Calculated properties

CoTaO3 [R-3, rhombohedral], in the unit cell of CoVO3 / PBEsol / near-Fermi-level density of states (DOS, window half-width ≈ 0.2 eV): 0.565 states/eV per atom / spin polarization around the Fermi energy: -90.61 % / maximum local spin moment: 1.868 μ_B
RhZn2Ga [P4/mmm, tetragonal] / WC / near-Fermi-level density of states (DOS, window half-width ≈ 0.2 eV): 0.392 states/eV per atom / average v_F: 7.732 10⁵ m/s